Computed values

* Pd4AuBi (C2/m): r²SCAN D(E_F) with spin-orbit interaction 0.47 per eV per atom
* monoclinic Hf3Ti2Al4 (C2/m, monoclinic): r²SCAN D(E_F) with spin-orbit interaction 0.61 per eV per atom, cohesion energy calculated with SO coupling 4.98 eV atom⁻¹
* hexagonal UCo3B2 (P6/mmm, hexagonal): r²SCAN D(E_F) with spin-orbit interaction 0.65 per eV per atom
* trigonal Sc2Ni3PtGa2 (P3m1, trigonal): r²SCAN D(E_F) with spin-orbit interaction 0.66 per eV per atom
* tetragonal BaAu2Zn9 (I41/amd, tetragonal): r²SCAN D(E_F) with spin-orbit interaction 0.32 per eV per atom
* orthorhombic WCuAl2 (Cmmm, orthorhombic): r²SCAN D(E_F) with spin-orbit interaction 0.36 per eV per atom, cohesion energy calculated with SO coupling 4.74 eV atom⁻¹
* tetragonal AuSn (I4/mmm, tetragonal): r²SCAN D(E_F) with spin-orbit interaction 0.46 per eV per atom
* orthorhombic LaY2Sb3 (Immm, orthorhombic): r²SCAN+rVV10 D(E_F) with spin-orbit interaction 0.11 per eV per atom
* tetragonal CuAuSb (P4/nmm, tetragonal): r²SCAN D(E_F) with spin-orbit interaction 0.38 per eV per atom
* tetragonal Ti3IrO (I4/mcm, tetragonal): r²SCAN D(E_F) with spin-orbit interaction 0.56 per eV per atom, cohesion energy calculated with SO coupling 6.23 eV atom⁻¹
* orthorhombic TiTaVIr (Pmmm, orthorhombic): r²SCAN D(E_F) with spin-orbit interaction 0.54 per eV per atom, cohesion energy calculated with SO coupling 6.34 eV atom⁻¹
* tetragonal Ca2MgRh4Sb3 (P-4m2, tetragonal): r²SCAN D(E_F) with spin-orbit interaction 0.57 per eV per atom
* trigonal YRhPt2Si2 (P-3m1, trigonal): r²SCAN D(E_F) with spin-orbit interaction 0.32 per eV per atom, cohesion energy calculated with SO coupling 5.89 eV atom⁻¹
* tetragonal Hf2WAl (P4/mmm, tetragonal): r²SCAN D(E_F) with spin-orbit interaction 0.48 per eV per atom, cohesion energy calculated with SO coupling 6.04 eV atom⁻¹
* tetragonal LaAlSn2 (P4/mmm, tetragonal): r²SCAN D(E_F) with spin-orbit interaction 0.42 per eV per atom
* monoclinic YHf3Zr2N6 (C2/m, monoclinic): r²SCAN D(E_F) with spin-orbit interaction 0.26 per eV per atom, cohesion energy calculated with SO coupling 7.10 eV atom⁻¹